formula & symmetry & case & functional & remark & result & measured \\
\hline
GdH$_3$ & P6$_3$/mmc & +2% biaxial strain in the (0001) plane & PET-OMat-S (machine-learned potential) & - & strain energy 5.715 meV atom⁻¹; average in-plane stress (tensile positive) 4.306 GPa & - \\
GaAl$_2$P$_3$ & P3m1 & - & PBEsol & - & average volume per atom 20 Å3/atom & - \\
Al$_6$PSb$_5$ & Pmmm & at 3 GPa & BEEF-vdW & - & average volume per atom 20 Å3/atom & - \\
ZnIn$_4$P$_4$Se & R3m & +2.4% biaxial strain in the (0001) plane, other dimensions held & PBEsol & - & hole effective mass m$_h$* harmonically averaged over directions 0.101 m₀; strain energy 13.20 meV atom⁻¹; average in-plane stress (tensile positive) 3.410 GPa & - \\
SrCaSn$_2$O$_6$ & Pmn2$_1$ & - & rigid-ion Morse (force field) & - & G$_{Hill}$ 87.64 GPa; Hill-averaged Young's modulus 221.3 GPa; Hill-averaged Poisson ratio 0.263; polycrystalline longitudinal elastic wave velocity v$_l$ 6.761 km/s; shear sound speed (polycrystalline) 3.835 km/s; θ$_D$ from the mean sound velocity 542.0 K & - \\
Co3Si & Pm-3m & spins ferromagnetic & HSE06 & - & calculated energy band gap 0.0 eV & Co3Si (phase not stated): band gap 0 eV (metallic, no gap) \\
Na2LiVH6 & Fm-3m & - & PBEsol+DMFT & - & largest lasting magnetic moment of any d shell in the paramagnetic regime 2.132 μ_B; maximum equal-time d-shell moment 2.408 μ_B & - \\
C$_{14}$H$_{14}$NiO$_{16}$ & P$\bar{1}$ & - & r²SCAN & - & net spin moment 0.0 μB/atom & - \\
Sc$_3$InAlN$_5$ & R3m & at 4 GPa & r²SCAN & - & hole effective mass m$_h$* harmonically averaged over directions 0.652 m₀ & - \\
BaSrCaFeO$_6$ & F$\bar{4}$3m & - & PBEsol & - & formation energy from the elements -2.2 eV/atom & - \\
CdMg$_2$ZnTe$_4$ & Pmm2 & - & MS1 & - & effective mass of electrons 0.15 m₀ & - \\
Y2NiPdSi & Imm2 & - & PET-OMat-S (machine-learned potential) & without LO-TO splitting & highest-frequency Γ mode without LO–TO splitting 324 cm^-1 & - \\
MgZnSe2 & R3m & +1.6% biaxial strain in the (10-10) plane & GW (G₀W₀@PBEsol) & - & calculated energy band gap 2.5 eV & - \\
CdO & Fm$\bar{3}$m & +2% biaxial strain in the (001) plane & vdW-DF3-opt1 & - & calculated energy band gap 0.0 eV & unstrained CdO (Fm-3m): optical gap 2.1 eV (mostly optical data, may exceed electronic gap) \\
Cu2AlIn5P4S4 & I-42m & - & MACE-MPA-0 (machine-learned potential) & - & formation energy from the elements -0.4 eV/atom & - \\
C11H24Cl6Ga2Te2 & P-1 & - & HSE06+D3 & - & average volume per atom 13 Å3/atom & - \\